Calculated properties

NdWN₃ (space group Pna2₁, orthorhombic), (010) facet
functional: DFT (r2SCAN)
E_surf: 1.5 J/m2

K₃NaTa₄O₁₂ (space group R3m, rhombohedral)
functional: DFT (r2SCAN)
shear modulus G: 103 GPa
E-modulus: 261 GPa

Ba₂Re₆S₁₁ (space group R3̄c, rhombohedral)
functional: Meep, on r2SCAN with the gap of HSE06
wire-grid PER at 193 nm: 27.8 dB
wire-grid polarizer transmittance at 193 nm: 29 %

Zn₂SnSiAs₄ (space group I4̄2m, tetragonal), temperature: 900, bands: hse06, carriers: electrons, doping: 19
functional: phonons at Γ and the response to a field (r2SCAN+rVV10)
AMSET input static dielectric constant ε0: 14.6
effective polar phonon frequency in energy units: 30 meV

Y₃Zn₂Al₂Ge₄As (space group P2/m, monoclinic)
functional: Meep, on r2SCAN
wire-grid PER at 365 nm: 40.3 dB
wire-grid polarizer transmittance at 365 nm: 63 %

KBi₃ (space group Pm3̄m, cubic)
functional: linear response in PBEsol, with spin-orbit coupling
EPC constant λ calculated with SOC: 2.30

Hf₃ZrC₄ (space group Pm3̄m, cubic)
functional: DFT (PBEsol)
electron-phonon resistivity ρe-ph at 300 K in the lowest-resistivity direction (SOC included): 15.98 μΩ-cm
resistivity anisotropy ρ_max/ρ_min with SOC: 1.00
electrical resistivity due to phonon scattering at 77 K in the Ziman approximation, with spin-orbit interaction: 1.08 μΩ-cm
relative temperature coefficient of the electron-phonon resistivity, d(ln ρ)/dT, at 300 K with spin-orbit coupling (SOC): 0.515 % per K
Drude scattering time τ at 300 K (with SOC): 30.6 fs
PBEsol plasma energy including spin-orbit coupling: 3.16 eV

CoTiNb₂O₈ (space group C2, monoclinic)
functional: derived from displacements and Berry phases for the dielectric response (r2SCAN+U)
frequency of the softest polar mode: 79 cm⁻¹

Ti2GaB2 (space group P-6m2)
functional: DFT (r2SCAN)
formation energy per atom: -0.9 eV/atom

Ag₂BeSiTe₄ (space group I4̄2m, tetragonal)
functional: hybrid DFT (HSE06)
net magnetization: 0.0 Bohr magnetons per atom

LiLuTi2O6 (space group Pmc21)
functional: DFT (r2SCAN)
B0: 161 GPa

CuCrP₂S₆ (space group P2₁/c, monoclinic)
functional: r2SCAN+rVV10
remark: the magnetic order is undecided
net magnetization: 0.0 Bohr magnetons per atom

Al₂Si₇C₇N₂ (space group Cmc2₁, orthorhombic)
functional: DFT (r2SCAN)
r2SCAN high-frequency relative permittivity: 6.01

SrCu₂Ga₈ (space group I4/mmm, tetragonal)
functional: DFT (r2SCAN)
theoretical density: 6.47 g cm⁻³
decomposition energy ΔEd (compound minus competing phases): 19 meV/atom
cohesion energy: 3.19 eV/atom
D(EF): 0.29 per eV per atom

Pd₂Si (space group Pnma, orthorhombic), start: r²SCAN
functional: G₀W₀@r2SCAN
G0W0 electron lifetime at 2 eV: 14.2 fs
inelastic mean free path of electrons at 2 eV from one-shot GW: 7.8 nm
quasihole lifetime at 2 eV from one-shot GW: 17.2 fs
G0W0 hole inelastic mean free path at 2 eV: 2.8 nm
inelastic mean free path of electrons at 5 eV from one-shot GW: 2.2 nm

Ge₅Si (space group C222₁, orthorhombic)
functional: r2SCANh
volume: 20 Å³/atom

DyAgSe₂ (space group I4₁md, tetragonal)
functional: hybrid DFT (HSE06)
remark: without spin-orbit coupling
minimum direct CB1–CB2 splitting near the CBM (HSE06, up to 5 eV): 0.11 eV

VF₂ (space group Pmn2₁, orthorhombic), transition: Néel
functional: HSE06 fit to orders
Curie–Weiss temperature ΘCW from a spin-model fit to HSE06 energies of magnetic orders: -77 K
experiment: VF2 (tetragonal, P42/mnm): Curie-Weiss temperature = -80 K

Bi₄Ta₆Nb₁₂O₁₃ (space group P4/mmm, tetragonal), gap: HSE06
functional: PBEsol, with independent particles
absorber thickness for OD = 3 at λ = 193 nm: 51 nm
n (film, λ = 193 nm): 1.47
k_film(193 nm): 2.15

CuBO₂ (space group I4̄2d, tetragonal), wavelength: 193, thickness: 1200, diameter: 40, bias: 3, gap: HSE06, bands: semilocal
functional: a photodiode's simulation (drift-diffusion, with HSE06's gap and AMSET on r2SCAN's bands)
PD bandwidth: 9.02 GHz
quantum efficiency under 193 nm illumination: 100 %
bandwidth × quantum efficiency: 9.02 GHz
photocurrent density at saturation: 796.1 A/cm²

ZnRh2O4 (space group Fd-3m), temperature: 300
functional: DFT (r2SCAN)
lattice contribution to the c-axis thermal conductivity at 300 K from Boltzmann transport theory at the r2SCAN level: 52.51 W/(m·K)

RbAu (space group Fm3̄m, cubic), temperature: 300, bands: hse06, carriers: holes, doping: 19
functional: perturbation theory (r2SCAN)
electronic dielectric constant supplied to AMSET: 4.0

Ti₅Cd₂C₃ (space group R3̄m, rhombohedral)
functional: DFT (PBEsol)
B0: 140 GPa

Ca₂Y₆SbSe₇ (space group P6₃/mmc, hexagonal)
functional: r2SCAN, from the optical spectrum
ωp,intra: 3.08 eV